formula, space group, case, functional, remark, result
Sr6IrPt, No. 163, "neutral strontium vacancy, supercell of 32 atoms", DFT (r2SCAN), -, DOS near EF (about ±0.4 eV) 0.586 states/eV per atom
NaSrRu2O6, No. 26, "neutral sodium vacancy, supercell of 40 atoms", hybrid DFT (HSE06), doubtful, DOS near EF (about ±0.4 eV) 0.097 states/eV per atom; degree of spin polarisation around EF -99.96 %; net spin magnetization integrated over the cell 21 μB
Ca3Ag3Ga, P-1, "Cd substituting for Ga, 1 in 4", DFT-LDA, -, DOS near EF (about ±0.4 eV) 0.571 states/eV per atom
Ta2Co, I4/mcm, "Na substituting for Ta, 1 in 16", DFT (PBEsol), -, DOS near EF (about ±0.4 eV) 0.964 states/eV per atom
Sr2In, No. 157, "silver dopant on an indium site (6-fold site), 1 of 9 replaced", r²SCAN+D3(BJ)-ATM, -, DOS near EF (about ±0.4 eV) 0.867 states/eV per atom
Ba2Sc2Sb2P, No. 139, "neutral phosphorus-on-antimony antisite, supercell of 35 atoms", r²SCAN+SOC, -, DOS near EF (about ±0.4 eV) 0.759 states/eV per atom
Ti7TaC4, R3m, "neutral Ti vacancy (site 3 of 3), 24-atom cell", DFT (r2SCAN), -, DOS near EF (about ±0.4 eV) 0.555 states/eV per atom
Si3CGe2, No. 8, -, DFT (PBEsol), -, DOS near EF (about ±0.4 eV) 0.068 states/eV per atom